Calculated properties

Formula; Method; Remark; Mass per unit volume [g/cm^3]; Young's modulus [GPa]; Cation coordination number (mean); Bond length (mean) [Å]; Formation energy per atom [eV per atom]
melt-quenched amorphous Hf₀.₈Nb₀.₂Ox; r²SCAN+rVV10; a learned potential made the glass; 8.477; 139; 6.47; 2.089; -3.54